First-principles data

PET-OMAD-S (machine-learned potential) gives Li6CuGa (space group P-6m2) a lowest optical-branch frequency at the BZ center (negative for an imaginary mode) of 69.69 1/cm. DFT-PBE gives a freestanding sheet of Si3C5 (-0.8% in-plane biaxial strain) (remark: doubtful) an EA of 4.21 eV. r2SCAN0 predicts that Pb3ZrTi2O9 (space group P4mm) has a calculated bandgap energy of 4.16 eV. DFT-PBE gives W4BS (space group I-4m2) a crystallographic density Dx of 15.01 g/cm³, a mean distance to the closest neighbouring atom of 2.241 Å, a unit cell dimension a of 4.585 Å, a c-axis length of 8.190 Å and a mean B-site bond distance (CN = 6) of 2.265 Å. GFN1-xTB (tight binding) predicts that GeSi2N4 (space group P21/m) (+0.8% axial strain in the [010] direction) has a V/N of 11.9 Å³ per atom. BLYP+D3 gives Ca2BrI3 (space group P3m1) a calculated bandgap energy of 3.68 eV. DFT (LDA) gives Pb5S4Se (space group I4/mmm) a unit cell dimension a of 4.167 Å, a c-axis length of 29.44 Å, a crystallographic density Dx of 8.076 g/cm³ and a mean distance to the closest neighbouring atom of 2.920 Å. DFT (LDA) predicts that TiAl3-type TaGa3 (+2% (001) biaxial strain, out-of-plane dimension fixed) has a near-Fermi-level density of states (DOS, window half-width ≈ 0.2 eV) of 0.216 states/eV per atom, an E_strained − E_unstrained of 13.43 meV/atom and an average in-plane stress (tensile positive) of 6.961 GPa. PET-OMat-S (machine-learned potential) predicts that Sr2TiMnO6 (space group P4/mmm) (remark: not the ground state) has a lowest optical-branch frequency at the BZ center (negative for an imaginary mode) of -33.62 1/cm. DFT (LDA) predicts that a freestanding sheet of TlGaSSe has an average in-plane Young's modulus of the sheet of 58.54 N/m. CHGNet 0.3.0 (machine-learned potential) predicts that GaAlP2 (space group P-4m2) (+0.75% axial strain in the [100] direction) has a V/N of 20.9 Å³ per atom. DFT-PBE predicts that CoNi4Cu5 (space group P-6m2) (biaxially strained by +3% in the (0001) plane) has a near-Fermi-level density of states (DOS, window half-width ≈ 0.2 eV) of 0.939 states/eV per atom, a DOS spin polarization near EF of -26.40 % and a largest local magnetic moment (spin contribution) of 1.712 μB. MACE-MPA-0 (machine-learned potential) predicts that Al3GaAs4 (space group P-43m) (biaxially strained by -2.25% in the (111) plane) has an E_strained − E_unstrained of 12.31 meV/atom and an average in-plane stress (tensile positive) of -3.812 GPa. DFT-PBE gives NiCu (space group P-6m2) (remark: doubtful: it includes the strain energy of another functional's geometry) a formation enthalpy of 0.05 eV per atom. DFT-PBE predicts that BaSnP2O8 (space group C2/m) (+2.4% axial strain in the [001] direction) has a conduction-band effective mass of 0.70 m_e. DFT-PBE predicts that InSc2N3 (space group P-3m1) (on the lattice of YSc2N3) (remark: without LO-TO splitting) has a highest optical phonon frequency at Γ of 570 1/cm.